Computed values

r²SCAN run on Gd2Ti2O7 (space group C2/m) finished: calculated band gap = 4.34 eV [experiment: Gd2Ti2O7 (cubic pyrochlore, Fd-3m): band gap 3.5 eV]